Calculated properties

* Ni3Co5Nb3 (space group No. 8): GGA-PBE magnetization M 0.24 μB/atom
* titanium(III) bromide (space group No. 148): HSE magnetization M 0.25 μB/atom
* InMn3C (space group No. 221): GGA-PBEsol magnetization M 0.86 μB/atom
* Co2Ni2AlIn3 (space group I4mm): GGA-PBEsol magnetization M 0.17 μB/atom
* Co, (0001) film, about 12 Å thick, with Rh for the outermost Co: GGA-PBE magnetization M 1.27 μB/atom
* Cr2ICl5, sheet: GGA-PBE magnetization M 0.75 μB/atom
* 1T-chromium ditelluride (space group No. 164), two-dimensional structure, 2 layers: DFT-LDA magnetization M 0.83 μB/atom
* MgMnMo2N4 (space group P-3m1): HSE03 magnetization M 0.60 μB/atom
* (010) FeCo surface (space group No. 65), 10.0 Å film: GGA-PBEsol magnetization M 2.21 μB/atom
* (110) ZnCoFeCr surface (space group No. 216), 4.1 Å film: GGA-PBEsol magnetization M 1.62 μB/atom
* Co2VSi (space group No. 225): RPBE magnetization M 0.74 μB/atom
* Ni3ZnO4 (space group No. 221): r²SCAN (remark: not the ground state) magnetization M 0.75 μB/atom